First-principles data

According to r2SCAN+rVV10, Ce(NH₂)N(011) surface [No. 2] has a specific surface energy of 0.74 J/m2.
According to r2SCAN+rVV10, Yb₃GeO(101) surface [No. 62] has a specific surface energy of 1.29 J/m2.
According to r2SCAN meta-GGA, the (21-31) surface of Hf3Cu3Sn3Sb [R3c] has a specific surface energy of 1.20 J/m2.
At the r2SCAN+rVV10 level, the (116) surface of BiOBr2 [I4/mmm] shows a specific surface energy of 0.34 J/m2.
At the r2SCAN meta-GGA level, RhPt₄SnP(001) surface [No. 123] shows a specific surface energy of 1.42 J/m2.
According to DFT (PBE), the (331) surface of Ca2IrIn [Fm-3m] has a specific surface energy of 0.50 J/m2.
At the r2SCAN+rVV10 level, the (0001) surface of KSnP [P63mc] (remark: may be polar) shows a specific surface energy of 0.58 J/m2.
At the r2SCAN meta-GGA level, BaNi₂As₂(001) surface [No. 123] shows a specific surface energy of 0.63 J/m2.